Calculated properties

- CH3CHCH2(ads) → CH3CHCH(ads) + H(ads) on the Ru(10-11) surface: rev-vdW-DF2 (remark: not checked against measurements) ΔE_rxn (species adsorbed separately) -0.36 eV